Calculated properties

1. cubic calcium fluoride hydride (CaHF) (space group #216): HSE06 calculated Eg^dir 6.61 eV, bandgap calculated with spin–orbit coupling (SOC) 6.18 eV
2. Cs3Re2NCl10 (space group I4/mmm): HSE06 calculated Eg^dir 2.18 eV